SrCaAg2I6 in R-3, temperature: 300; self-consistent phonons (a learned potential corrected by PBEsol, on DFT's structure as the potential relaxed it when warm); lowest static frequency in the superlattice at 300 K by SCPH in a potential corrected to PBEsol: -6 cm⁻¹; static frequency of the softest mode that doubles the cell at 300 K by SCPH in a potential corrected to PBEsol: -4 cm⁻¹; static frequency of the lowest optical mode at Γ at 300 K by SCPH in a potential corrected to PBEsol: -6 cm⁻¹; anharmonicity σ at 300 K by SCPH as relaxed by a learned potential corrected to PBEsol: 0.61; volume at 300 K by SCPH in a potential corrected to PBEsol: 39.24 Å³ per atom; vibrational free energy at 300 K by SCPH in a potential corrected to PBEsol: -100.0 meV per atom
RbCaI3 in R-3c, temperature: 300; self-consistent phonons (a learned potential corrected by PBEsol, on DFT's structure as the potential relaxed it when warm); lowest static frequency in the superlattice at 300 K by SCPH in a potential corrected to PBEsol: -4 cm⁻¹; static frequency of the softest mode that doubles the cell at 300 K by SCPH in a potential corrected to PBEsol: 4 cm⁻¹; static frequency of the lowest optical mode at Γ at 300 K by SCPH in a potential corrected to PBEsol: -4 cm⁻¹; anharmonicity σ at 300 K by SCPH as relaxed by a learned potential corrected to PBEsol: 0.44; volume at 300 K by SCPH in a potential corrected to PBEsol: 44.22 Å³ per atom; vibrational free energy at 300 K by SCPH in a potential corrected to PBEsol: -102.4 meV per atom